{"compound": "Sc₈N₅ (0001)", "space_group": "R3̄m", "method": "r²SCAN", "surface formation energy [J m⁻²]": 1.48}